| Crystal | Symmetry | System | Functional | Average displacement of first-nearest-neighbor atoms away from the defect site [Å] | Maximum change in position of a host atom [Å] |
|---|---|---|---|---|---|
| InGaAs2 | I-42m | neutral As-on-Ga antisite (site 1 of 2), 32-atom cell | r2SCAN | 0.129 | 0.149 |
| YAgZrS4 | Imma | neutral Y vacancy, 28-atom cell | r2SCAN | 0.005 | 0.139 |
| Al5Ru8Ti3 | I4mm | neutral missing Ru atom (VRu) (site 1 of 4), 32 atoms/cell | r2SCAN | 0.001 | 0.028 |
| In4Ga2P3As3 | Pm | neutral In vacancy (site 3 of 4), 24-atom cell | r2SCAN | -0.279 | 0.474 |
| YbNi2Si2 | I4/mmm | neutral Si vacancy, 25-atom cell | r2SCAN | 0.025 | 0.122 |
| GaIn3Zr12 | P4/mmm | neutral Zr on the In site (ZrIn) (site 1 of 2), 32 atoms/cell | r2SCAN | 0.000 | 0.044 |
| Nb4VC2N3 | Amm2 | neutral N vacancy (site 3 of 3), 50-atom cell | r2SCAN | 0.035 | 0.077 |
| CdZnSeTe | I212121 | neutral Zn vacancy, 32-atom cell | r2SCAN | -0.119 | 0.199 |
| In4N3P | P3m1 | neutral missing P atom (VP), 32 atoms/cell | r2SCAN | -0.114 | 0.338 |
| ZnPd9Ta2 | P4/mmm | neutral Pd on the Ta site (PdTa), 24 atoms/cell | r2SCAN | 0.026 | 0.097 |
| HCrO2 | Cc | neutral missing O atom (VO) (site 2 of 2), 32 atoms/cell | r2SCAN | 0.002 | 0.049 |
| Y6PAs5 | C2/m | neutral missing As atom (VAs) (site 3 of 3), 36 atoms/cell | r2SCAN | 0.053 | 0.057 |
| AlCo6Ge | P4/mmm | neutral Co on the Ge site (CoGe), 32 atoms/cell | r2SCAN | -0.007 | 0.041 |
| AlGa3NP3 | P3m1 | neutral Al on the Ga site (AlGa) (next to 3 N and 1 P), 32 atoms/cell | r2SCAN | -0.073 | 0.085 |
| GaIr2Ca2Si | P4mm | neutral Si on the Ga site (SiGa), 24 atoms/cell | r2SCAN | -0.027 | 0.028 |
| Ga2In6As7Sb | Cm | neutral As on the Ga site (AsGa) (site 2 of 2), 48 atoms/cell | r2SCAN | 0.117 | 0.189 |
| GaY6As2Se3 | C2/m | neutral As on the Se site (AsSe) (site 1 of 2), 36 atoms/cell | r2SCAN | -0.054 | 0.068 |
| Al3IrTi | Pm-3m | neutral Ir on the Ti site (IrTi), 30 atoms/cell | r2SCAN | -0.052 | 0.142 |
| Hg2Zn2SeTe3 | P3m1 | neutral Zn vacancy (site 2 of 2), 32-atom cell | r2SCAN | -0.113 | 0.146 |
| Al3GaSc12 | P4/mmm | neutral missing Sc atom (VSc) (site 4 of 5), 32 atoms/cell | r2SCAN | -0.039 | 0.296 |
| Mo3Ti5N4 | Pmm2 | neutral missing N atom (VN) (next to 5 Mo and 1 Ti), 24 atoms/cell | r2SCAN | -0.071 | 0.296 |
| Cu5AgCo | I4mm | neutral missing Cu atom (VCu) (site 5 of 5), 35 atoms/cell | r2SCAN | -0.029 | 0.068 |
| CoNb | P63/mmc | neutral missing Nb atom (VNb) (16-fold site), 36 atoms/cell | r2SCAN | -0.024 | 0.530 |
| In4TeS3 | Pm | neutral missing Te atom (VTe), 32 atoms/cell | r2SCAN | -0.183 | 0.603 |
| Rb2GeClBr3 | Immm | neutral Cl vacancy, 35-atom cell | PBEsol | -0.245 | 0.245 |
| Ca3La3Pd4 | C2 | neutral La vacancy (site 1 of 2), 30-atom cell | r2SCAN | 0.207 | 0.383 |
| WMnCa2N4 | Pmn21 | neutral Mn on the Ca site (MnCa), 32 atoms/cell | HSE06 | -0.166 | 0.219 |
| Zn3Hg3Se2Te4 | Cm | neutral missing Se atom (VSe) (site 1 of 2), 36 atoms/cell | r2SCAN | -0.100 | 2.362 |
| TaMo2CN2 | P-6m2 | neutral Ta vacancy, 24-atom cell | r2SCAN | 0.071 | 0.074 |
| Y2IrNi3As4 | P-4m2 | neutral As-on-Ni antisite (4-fold site), 30-atom cell | r2SCAN | 0.307 | 0.495 |
| Pb7SeTe6 | I4/mmm | neutral Te on the Pb site (TePb) (site 2 of 4), 28 atoms/cell | r2SCAN | 0.053 | 0.167 |
| Al6Cu3Ru | P3m1 | neutral missing Cu atom (VCu) (site 3 of 3), 30 atoms/cell | r2SCAN | -0.034 | 0.100 |